First-principles data

OH-terminated a-SiO2, reconstructed, then dosed with HF at 0.7 nm⁻², recoil ejection of Si(OH)2 from the surface, center-of-mass impulse on Si(OH)2 along the outward normal, with its Si atom 2.52 Å below the highest atom and 2 Si-O bonds to the substrate, cell area 1.45 nm², T = 0 K
functional: DFT (r2SCAN)
remark: a learned potential made the glass
mean length of its Si-O bonds to the surface (before the kick): 1.63 Å
mean Si-O bond length within the group (before the kick): 1.62 Å
mean O-H bond length within the group (before the kick): 0.96 Å
total Bader charge of the group (before the kick): 1.64 e
Bader charge of the kicked Si (before the kick): 3.22 e
mean Bader charge of the O bonded to it (before the kick): -1.62 e

C6H6-precovered Mo(110) (1.7 C6H6 per nm²) with adsorbed H2O, lateral cell area: 1.75 nm²
functional: rev-vdW-DF2
remark: this method missed its lab check on clean surfaces
adsorption energy (negative if bound): -0.63 eV

vapor-phase conversion of SiH3N(CH3)2 and SiF4 into SiH2FN(CH3)2 and SiHF3 by exchange of ligands
functional: transition-state theory with Eckart tunneling on ωB97M-V//ωB97X-D3(BJ)
remark: not checked against measurements
log10 of the reaction probability per collision (100 °C, high-pressure limit): -23.4
log10 of the reaction probability per collision (200 °C, high-pressure limit): -19.6
log10 of the reaction probability per collision (300 °C, high-pressure limit): -17.1
log10 of the reaction probability per collision (400 °C, high-pressure limit): -15.4

the reaction SiClCH3* → SiCH3* + Cl* on Si-terminated Mo5Si3(110)
functional: rev-vdW-DF2
remark: not checked against measurements
reaction energy (each species adsorbed separately): -0.38 eV

reaction hfac* → CF3CCHC(CF3)O* + O* on Al/Cu-terminated θ-CuAl2(101), hfac: hexafluoroacetylacetonate
functional: rev-vdW-DF2
remark: further bonds break past the saddle
C-O distance in the transition state (breaking bond): 1.84 Å
magnitude of the transition state's imaginary frequency (rigid slab): 440 cm-1
net Bader charge on the adsorbate in the transition state: -3.35 e
zero-point correction to the forward barrier: -0.07 eV

In0.5Ga0.5As(110) surface carrying 2.7 adsorbed chlorine atoms per nm², with no adsorbates beforehand, reaction Cl(g) → Cl(surface), A = 1.46 nm² per surface cell
functional: RPBE//r2SCAN+rVV10
remark: r2SCAN+rVV10 missed its lab check on metals; a rebuilt layer, which a real surface needn't reach; the alloy is an ordered stand-in
mean reaction energy (from zero up to this coverage): -2.87 eV

theta-Al2O3, N_O–Vac_Al complex, -3 charge state, total spin 1/2, 4-fold coordinated Al site (mean Al–O distance 1.77 Å) and 3-fold coordinated O site (mean O–Al distance 1.83 Å), approximate point group Cs
functional: PBEsol on HSE06 geometries
net spin on all the Al atoms: 0.00 electrons
net spin on all the N atoms: 0.86 electrons
net spin on all the O atoms: 0.13 electrons

4H-SiC (#186), B_C–Ge_Si complex, 4H polytype, charge 0, spin 1/2, on the hexagonal site of Si and the quasi-cubic site of C, about C1 symmetry, nucleus: C with 4 Si at 1.89 Å, 6.2 Å from the atom with the most spin
functional: r2SCAN on HSE06 geometries
net spin on the atom (in its Voronoi cell): 0.061 electrons

ferroelectric orthorhombic HfO2, F_O–Mg_Hf complex, charge 0, spin 1/2, on the O site with 3 Hf at a mean 2.10 Å, about C1 symmetry, nucleus: Hf with 7 O at 2.02 to 2.27 Å, 2.27 Å from the atom with the most spin
functional: r2SCAN on HSE06 geometries
remark: this charge is never the stable one; the electron may be partly the host's own
net spin on the atom (in its Voronoi cell): -0.011 electrons

amorphous In-Ga mixed oxide with a molar In-to-Ga ratio of 3:1, O atom (bonded to 3 In; 1.50 Å from the defect) at an O vacancy holding two H (charge +2; as one H on metal and a hydroxyl; the missing O was bonded to 4 In; nearest metals In at 2.2 Å, In at 2.2 Å, In at 2.2 Å, In at 2.7 Å and In at 3.8 Å)
functional: DFT (r2SCAN)
remark: not checked against measurements; a learned potential made the glass; without the cell's charged background, about 0.2 eV higher per unit of positive charge; with the core hole its sign may differ
initial-state O 1s binding-energy shift (relative to its element's mean in the defect-free film): 0.35 eV
initial-state O 1s binding-energy shift (relative to the same atom without the defect): 0.76 eV

Ni(CH2CHCH2)2 adsorbate on the NiSi(111) slab with mixed Ni–Si termination and a pre-existing adlayer of 5.2 CH3 units per nm², lateral cell area: 1.16 nm²
functional: r2SCAN+rVV10//rev-vdW-DF2
remark: the same calculation in rev-vdW-DF2 missed its lab check on clean surfaces; it binds differently on the clean surface
change in adsorption energy from the clean surface (positive if weaker): 3.01 eV

Ge/Ti co-doped tetragonal ZrO2 (P42/nmc) with 3.12% Ge and 3.12% Ti on the cation sites, relaxed lattice parameters and positions (zero stress), one Zr30GeTiO64 SQS, no configurational averaging
functional: HSE06 on r2SCAN+rVV10 geometries
remark: the same calculation in r2SCAN+rVV10 missed its lab check
energy relative to the polar Pca21 phase: 1.3 meV per formula unit